DFT results

Formula	Case	Method	Remark	ΔIP vs. bare film (bulk VBM reference, mean of both surfaces) [eV]
freestanding (101)-oriented Hf0.5Zr0.5O2 thin film 4 cation layers thick, cut from the ferroelectric orthorhombic Pca2_1 phase	spontaneous polarization along c, Hf/Zr/Hf/Zr plane sequence, 1 OH⁻/37 Å² added to the + face, 1 H⁺/37 Å² to the − face	HSE06 on r2SCAN+rVV10 geometries	not checked against measurements; the bare film is only metastable; sensitive to the arrangement of H	0.08
a free-standing (211) film of 5 cation layers cut from antipolar orthorhombic (Pbca) HfO2	indexed on a 10.0 × 5.2 × 5.0 Å cell, with 3 HF taken up on each face per 89 Å² cell	one-shot HSE06 on r2SCAN+rVV10 orbitals and geometries	not checked against measurements; sensitive to the arrangement of H	0.44
substrate-free ZrO2 film 8 cation layers thick, cut parallel to the (011) plane of the non-polar Pbcn crystal	H2O adsorbed on both surfaces at 2 per 38 Å² each, indexed to lattice parameters 5.0, 5.6 and 5.2 Å	r2SCAN+rVV10	not checked against measurements; the Pbcn crystal isn't quite a minimum; the bare film is only metastable; it may have no barrier to the lower form; sensitive to the arrangement of H; only metastable	0.84